diamond-cubic Ge, substitutional platinum atom, at the measured lattice, charge +1, spin 1/2, about C3v symmetry, nucleus: Ge with 1 Pt at 2.41 Å and 3 Ge at 2.46 Å, 2.41 Å from the atom with the most spin / r2SCAN on HSE06 geometries (remark: sensitive to the k-mesh) / Voronoi spin population of the atom: 0.188 electrons
alpha-GaN, complex formed by scandium incorporated on the gallium sublattice and fluorine at an interstitial site, charge 0, spin 1/2, about Cs symmetry, nucleus: F with 1 Sc at 1.94 Å and 1 N at 2.17 Å, part of the defect, 2.17 Å from the atom with the most spin / r2SCAN on HSE06 geometries (remark: this charge is never the stable one) / Voronoi spin population of the atom: 0.078 electrons